First-principles data

formula & symmetry & system & functional & remark & result \\
\hline
a-InGaZnO (In:Ga:Zn = 1:1:2) & - & O atom (bonded to 2 In and 1 Ga; 2.84 Å from the defect) at an O vacancy holding one H (charge +1; as H on metal; the missing O was bonded to 3 In and 1 Zn; nearest metals Zn at 1.9 Å, In at 2.2 Å, In at 2.3 Å, In at 2.7 Å and Zn at 3.6 Å) & DFT-r2SCAN & such values missed their lab check; a learned potential made the glass; includes a lasting rearrangement of the glass & ¹⁷O C_Q 5.34 MHz; EFG asymmetry parameter η 0.54 \\
an isolated pair of neutral N and Cs atoms & - & lowest electronic state found, relative to the separate atoms & scalar-relativistic ωB97M-V & not checked against measurements & interatomic potential at 1.1 Å 42.11 eV; interatomic potential at 1.2 Å 25.14 eV; interatomic potential at 1.3 Å 14.77 eV; interatomic potential at 1.4 Å 8.527 eV; interatomic potential at 1.5 Å 4.809 eV; interatomic potential at 1.6 Å 2.619 eV \\
wurtzite AlN with Dy on 25% of the cation sites & - & stress-free, one quasi-random Al36Dy12N48 cell, single domain & r²SCAN+rVV10 & this method missed its lab check & piezoelectric strain constant d$_{33}$ 11.1 pm/V; piezoelectric strain constant d$_{31}$ -4.9 pm/V; piezoelectric strain constant d$_{15}$ -4.7 pm/V; piezoelectric strain coefficient d33,f of a laterally clamped film, along c 6.80 pm/V \\
diamond-cubic Ge & - & substitutional O (OGe), q = -1, S = 1/2, O displaced into an interstitial-vacancy-like configuration, defect density 1e20 cm⁻³, without electron-phonon scattering & HSE06 (partly with r²SCAN force constants) + T-matrix and Boltzmann transport & the same calculation in r2SCAN missed its lab check on dopants that give free carriers; leaves out scattering by the defect's spin or reorientation; from a small supercell, whose images affect the defect strongly; rough, as an atom is too loosely held to be harmonic & average phonon-defect scattering rate at 0.5 THz due to force-constant changes only 0.26 ns⁻¹; average phonon-defect scattering rate at 1 THz due to force-constant changes only 86 ns⁻¹; average phonon-defect scattering rate at 1.5 THz due to force-constant changes only 70 ns⁻¹; average phonon-defect scattering rate at 2 THz due to force-constant changes only 120 ns⁻¹; average phonon-defect scattering rate at 3 THz due to force-constant changes only 92 ns⁻¹; average phonon-defect scattering rate at 4 THz due to force-constant changes only 68 ns⁻¹ \\
Si$_{2}$N$_{2}$O/Si(001) interface & - & Si dangling bond (backed by three Si, a centre of the Pb family) near the interface, 0.8 Å into the Si from interface 1, total charge 0, reaction: Si• + HF → Si-F + H & r²SCAN+rVV10 & one path at one site in one model; the released atom ends up bonded, not free; an end point may not be fully relaxed; the path dips below its start; not checked against measurements & initial-state energy, E$_{IS}$, with the lone neutral dangling bond and HF in the gas phase as the energy zero 0.05 eV \\
zinc-blende GaP & F-43m & W on Ga's site, net spin 1 μB at charge 0 and 0 μB at charge -1 & DFT-r2SCAN & this method missed its lab check & acceptor ionization energy (0/−1) 1.21 eV; trap depth E$_{c}$ − E$_{t}$ (0/−1) 0.64 eV \\
A-La$_{2}$O$_{3}$ & - & Co dopant on a La site (CoLa), lowest-energy configuration for each charge state & DD-r²SCAN & the supercell may bias an open shell's anisotropy; not checked against measurements & lowest principal value of the defect elastic dipole, q = -2, Fermi energy at the valence-band maximum (expansion positive) 1.0 eV; intermediate principal double-force moment of the defect (elastic dipole, positive = expansive), charge -2, Fermi level at the top of the valence band 5.9 eV; elastic dipole tensor, max. principal value (q = -2, E$_{F}$ at VBM, > 0 for expansion) 6.5 eV \\
Ce-doped Pbcn HfO$_{2}$ (6.25 cat.% Ce) & - & relaxed lattice parameters and positions (zero stress), one Hf$_{30}$Ce$_{2}$O$_{64}$ SQS, no configurational averaging & r²SCAN+rVV10 & - & effective coordination number of Ce 5.8; mean bond length of cerium atoms 2.229 Å; effective coordination number of Hf 5.8; mean bond length of hafnium atoms 2.083 Å; effective coordination number of O 2.9; mean bond length of oxygen atoms 2.088 Å \\
Σ9(5 5 11)/(1 1 13)[1$\bar{1}$0] asymmetric tilt grain boundary of fcc iridium & - & - & DFT-r2SCAN & - & distance from the centre of the largest interstitial void to the nearest atomic nucleus 2.09 Å \\
amorphous Ta2O5 with 4.7 OH per nm² & - & reaction [C5H7O2]* + Ru(tmm)(CO)3 → [C5H7O2]Ru(tmm)(CO)2* + CO (Ru(tmm)(CO)3 = tricarbonyl(trimethylenemethane)ruthenium) at a full inhibitor layer of acetylacetone (enol) (bound by Hacac + OH* → C5H7O2* + H2O; 3.1 per nm²), less one molecule per cell,, 1.27 nm² cell & r²SCAN+rVV10 & one patch of a glass that a learned potential made; the slab has a lower form & Bader charge of the reacting O atom at the transition state -1.23 e; Bader charge of the reacting Ru atom at the transition state 0.87 e; Bader charge of the reacting C atom at the transition state 1.17 e \\
zinc-blende InP & F-43m & K on In's site & DD-RSH-CAM & a charge may not be stable; not converged with the cell's size & zero-phonon line (ZPL) for hole capture at q = -1 0.80 eV; lattice reorganization energy λ (h⁺ capture, initial q = -1) 0.86 eV; mean phonon energy ħω for hole capture at q = -1 10 meV; Huang–Rhys factor S (lower bound, hole capture, q = -1) 89.0; classical barrier for nonradiative hole capture in charge state -1 0.00 eV \\
OH-terminated amorphous SiO$_{2}$ (4.1 OH nm⁻²) & - & reaction O-[C3H9Si]* + Mo(NtBu)2(NMe2)2 → O-Mo(NtBu)2(NMe2)* + [C3H9Si]NMe2 (Mo(NtBu)2(NMe2)2 = bis(tert-butylimido)bis(dimethylamido)molybdenum) at a full inhibitor layer of (dimethylamino)trimethylsilane (bound by SiMe3(NMe2) + H* → SiC3H9* + C2H7N; 2.8 per nm²), 1.45 nm² slab cell, gas phase at 10 Pa & transition-state theory on r²SCAN+rVV10 & not checked against measurements; from a constrained structure, not a true saddle; one patch of a glass that a learned potential made; the slab has a lower form; with estimated vibrations & lg(r$_{net}$ / s⁻¹) per site, competing pathways excluded, T = 150 °C -30.5; lg(r$_{net}$ / s⁻¹) per site, competing pathways excluded, T = 250 °C -26.2; lg(r$_{net}$ / s⁻¹) per site, competing pathways excluded, T = 350 °C -23.3 \\